First-principles data

MgSb2O4 (P42/mbc), Ni on Mg's site, in the growth that favours it most | r²SCAN with HSE06 band edges | defect formation energy at mid-gap: 0.08 eV
tetragonal Nb4NiSi (P4/mcc, #124), (101) facet, outermost layer 2 Nb, subsurface NiSi | r²SCAN | surface formation energy: 2.58 J m⁻²
Sc5GeSe5 (C2/m), (010) surface, ending in Sc5GeSe5 over Sc5GeSe5 | r²SCAN | WF: 3.82 eV
YP5O14 (C2/c), (11-1) surface, ending in O over half a plane of O, 2 O and PO, from the bulk band edges | r²SCAN | ionisation energy: 9.54 eV
Sc2Rh4InAl (P4/mmm), (101) surface, ending in half a plane of Sc over Rh | r²SCAN | scalar surface stress ½ Tr f (positive if tensile): 1.5 N/m
tetragonal AgZn2AlSe4 (I-42m, #121), Si at the Al position, in the growth that favours it most | r²SCAN with HSE06 band edges (remark: further charges may be stable) | defect formation energy at mid-gap: 0.38 eV
α-Zn2V2O7 (C2/c, #15), Mo at the vanadium position | HSE06 (remark: further charges may be stable) | (+1/0) donor level above the valence band: 3.11 eV | (+1/0) donor level below the conduction band: 0.92 eV
La5CuTi2O7S5 (Pnma), (100) surface, ending in S over O | r²SCAN | surface formation energy: 0.86 J m⁻²